## Pd5Au4Al4 in I4/m
DFT-r2SCAN results
V/N: 15 Å3/atom

## orthorhombic La2O5C in Ama2
DFT-r2SCAN results
V/N: 14 Å3/atom

## LiPuNb2N4 in P2/m
DFT-r2SCAN results
V/N: 12 Å3/atom

## tetragonal intermetallic LaMg4Ga3 in P4/mmm
DFT-r2SCAN results
V/N: 23 Å3/atom